Calculated properties

r2SCAN predicts that Mg2Pb2Zn3S7 (space group Cm) has a density of 4.419 g/cm³, a mean distance to the nearest neighbour of 2.412 Å, a lattice constant a of 29.00 Å, a lattice constant b of 3.957 Å, a lattice constant c of 5.895 Å and a β of the conventional cell of 101.0 °.